Computed values

Q: What does r²SCAN give for CaGa4O7 in C2/c?
A: The energy separation between the highest and second-highest valence bands at the VBM k-point is 0.31 eV, the minimum splitting between the top two valence bands near the VBM is 0.23 eV and the abs(E_v↑ − E_v↓) is 0.00 eV.

Q: What does r²SCAN give for rhombohedral PbHgO2 in R-3m, no. 166?
A: The energy separation between the highest and second-highest valence bands at the VBM k-point is 2.01 eV.

Q: What does r²SCAN give for rhombohedral AgBiS2 in R-3m, no. 166?
A: The energy separation between the highest and second-highest valence bands at the VBM k-point is 0.69 eV.

Q: What does a calculation of effective masses (r²SCAN on HSE06's structure, without spin-orbit coupling) give for orthorhombic Mg2HgS3 in Cmc21, no. 36?
A: The energy separation between the highest and second-highest valence bands at the VBM k-point is 0.02 eV.

Task: estimate the r²SCAN result for tetragonal CaPbTe2 in P4/mmm, no. 123.
Answer: energy separation between the highest and second-highest valence bands at the VBM k-point 0.82 eV

Task: estimate the a calculation of effective masses (r²SCAN on HSE06+D3's structure, without spin-orbit coupling) result for Cu2ZnSiS4 in Pmn21.
Answer: energy separation between the highest and second-highest valence bands at the VBM k-point 0.15 eV

Task: estimate the a calculation of effective masses (r²SCAN on HSE06's structure, without spin-orbit coupling) result for Mg3HgS4 in P-43m.
Answer: energy separation between the highest and second-highest valence bands at the VBM k-point 0.00 eV

Task: estimate the a calculation of effective masses (r²SCAN on HSE06's structure, without spin-orbit coupling) result for NaNd3GeS7 in P63.
Answer: energy separation between the highest and second-highest valence bands at the VBM k-point 0.03 eV

Task: estimate the a calculation of effective masses (r²SCAN on HSE06's structure, without spin-orbit coupling) result for beta-ZnB4O7.
Answer: energy separation between the highest and second-highest valence bands at the VBM k-point 0.42 eV

Task: estimate the a calculation of effective masses (r²SCAN on HSE06's structure, without spin-orbit coupling) result for Zn3BeSe4 in P-43m.
Answer: energy separation between the highest and second-highest valence bands at the VBM k-point 0.00 eV

Q: What does a calculation of effective masses (r²SCAN on HSE06's structure, without spin-orbit coupling) give for orthorhombic Ag2BeSiO4 in Pca21, no. 29?
A: The energy separation between the highest and second-highest valence bands at the VBM k-point is 0.16 eV.

Task: estimate the a calculation of effective masses (r²SCAN on HSE06's structure, without spin-orbit coupling) result for hexagonal La3CdAlS7 in P63, no. 173.
Answer: energy separation between the highest and second-highest valence bands at the VBM k-point 0.23 eV

Task: estimate the r²SCAN result for monoclinic Pb3TeO6 in C2/m, no. 12.
Answer: energy separation between the highest and second-highest valence bands at the VBM k-point 0.96 eV

Q: What does r²SCAN give for monoclinic BiSe2 in C2/m, no. 12?
A: The energy separation between the highest and second-highest valence bands at the VBM k-point is 0.25 eV.

Task: estimate the a calculation of effective masses (r²SCAN on HSE06's structure, without spin-orbit coupling) result for Mg2GeSiN4 in Pc.
Answer: energy separation between the highest and second-highest valence bands at the VBM k-point 0.10 eV

Task: estimate the a calculation of effective masses (r²SCAN on HSE06's structure, without spin-orbit coupling) result for Mg4HgS5 in Cmc21.
Answer: energy separation between the highest and second-highest valence bands at the VBM k-point 0.03 eV

Task: estimate the r²SCAN result for Ge3TeS2 in P3m1.
Answer: energy separation between the highest and second-highest valence bands at the VBM k-point 2.21 eV

Task: estimate the a calculation of effective masses (r²SCAN on HSE06+D3's structure, without spin-orbit coupling) result for Li2CdSnS4 in Pmn21.
Answer: energy separation between the highest and second-highest valence bands at the VBM k-point 0.00 eV

Task: estimate the a calculation of effective masses (r²SCAN on HSE06's structure, without spin-orbit coupling) result for orthorhombic ZnGeN2 in Pna21.
Answer: energy separation between the highest and second-highest valence bands at the VBM k-point 0.06 eV

Task: estimate the a calculation of effective masses (r²SCAN on HSE06+D3's structure, without spin-orbit coupling) result for Bi2In4S9 in P21/m.
Answer: energy separation between the highest and second-highest valence bands at the VBM k-point 0.16 eV

Q: What does r²SCAN give for Cs2AgBiCl6 double perovskite in Fm-3m?
A: The energy separation between the highest and second-highest valence bands at the VBM k-point is 0.73 eV.

Task: estimate the r²SCAN result for chalcopyrite CdGeP2.
Answer: energy separation between the highest and second-highest valence bands at the VBM k-point 0.23 eV

Task: estimate the r²SCAN result for beta-PbO in Pbcm, no. 57.
Answer: energy separation between the highest and second-highest valence bands at the VBM k-point 0.37 eV

Task: estimate the r²SCAN result for trigonal Ge3TeSe2 in P3m1, no. 156.
Answer: energy separation between the highest and second-highest valence bands at the VBM k-point 2.13 eV

Task: estimate the a calculation of effective masses (r²SCAN on HSE06's structure, without spin-orbit coupling) result for tetragonal MgAl2SiN4 in I-42m, no. 121.
Answer: energy separation between the highest and second-highest valence bands at the VBM k-point 0.35 eV

Q: What does a calculation of effective masses (r²SCAN on HSE06's structure, without spin-orbit coupling) give for tetragonal CuMg2GaS4 in I-42m, no. 121?
A: The energy separation between the highest and second-highest valence bands at the VBM k-point is 0.09 eV.